First-principles data

- amorphous Ga-Zn oxide (Ga:Zn = 1:2), O atom (bonded to 4 Zn; 2.94 Å from the defect) at an O vacancy (charge +2; the missing O was bonded to 1 Ga and 2 Zn; nearest metals Zn at 2.3 Å, Zn at 2.6 Å, Ga at 2.9 Å, Zn at 3.1 Å and Zn at 3.1 Å): LAK on r2SCAN geometries (remark: such values missed their lab check; a learned potential made the glass) ¹⁷O quadrupole coupling C_Q (eQV_zz/h) 1.28 MHz
- non-crystalline Ga₂O₃, O atom (bonded to 3 Ga at 1.83 to 2.01 Å), defect-free, quenched sample 5: DFT-r2SCAN (remark: such values missed their lab check; a learned potential made the glass) ¹⁷O quadrupole coupling C_Q (eQV_zz/h) 5.87 MHz, quadrupolar asymmetry 0.35
- a-InZnO (In:Zn = 1:2), O atom (bonded to 4 Zn; 3.22 Å from the defect) at an O vacancy (charge +2; the missing O was bonded to 1 In and 3 Zn; nearest metals Zn at 2.5 Å, In at 2.8 Å, Zn at 2.9 Å, Zn at 3.0 Å and Zn at 3.1 Å): HSE06 on r2SCAN geometries (remark: such values missed their lab check; a learned potential made the glass) ¹⁷O quadrupole coupling C_Q (eQV_zz/h) 2.08 MHz
- a-InGaO (In:Ga = 1:5), O atom (bonded to 3 In and 1 Ga at 2.01 to 2.27 Å), defect-free, quenched sample 8: DFT-r2SCAN (remark: such values missed their lab check; a learned potential made the glass) ¹⁷O quadrupole coupling C_Q (eQV_zz/h) 2.84 MHz, quadrupolar asymmetry 0.49